Simulation summary

compound & space group & system & theory & remark & solution energy without ZPE correction [eV] & ZPE-corrected solution energy [eV] \\
\hline
TaC & Fm$\bar{3}$m, #225 & $\mathrm{S_{i}}$ defect, most stable site, S takes a site of C and pushes that atom out, S next to 1 C and 6 Ta, host C displaced off the lattice sites, S taken from S2 gas & DFT-r2SCAN & not checked against measurements; the small cell strains the interstitial, raising its energy & 6.37 & 6.42 \\